Computed values

rev-vdW-DF2 predicts that Ru(cyclo[CCHCHCHCH])Cp adsorbed on Al/Ru-terminated RuAl(110) (remark: an adsorbate's ring lies on the surface, and has nearly left its metal) has a nearest-neighbour distance from adsorbate Ru to surface Ru of 2.53 Å, a shortest Ru-Al distance (adsorbate Ru, surface Al) of 2.60 Å, a shortest C-Al distance (adsorbate C, surface Al) of 2.13 Å, a shortest C-Ru distance (adsorbate C, surface Ru) of 2.22 Å, a max. Ru-C bond length (adsorbate) of 2.31 Å and a longest C-C bond length in the adsorbate of 1.49 Å.